{"formula": "monoclinic ZrO₂", "case": "Sc_Zr-Ta_Zr pair, charge -1, spin 1/2, about C1 symmetry, nucleus: O with 1 Ta at 2.02 Å and 2 Zr at 2.09 to 2.15 Å, 2.02 Å from the atom with the most spin", "xc": "r2SCAN on HSE06 geometries", "remark": "in a test radical the isotropic part was over 25% off the all-electron value", "isotropic ¹⁷O hyperfine coupling a [MHz]": 0.88, "axial ¹⁷O hyperfine coupling b (A∥ = a + 2b) [MHz]": -2.19}